Crystal, Symmetry, System, Theory, DOS near EF (about ±0.4 eV) [states/eV per atom]
orthorhombic Sr2PtNi3Ge4, C222, "zinc substituting for nickel (4-fold site), substitution level 1/9", SG4, 0.528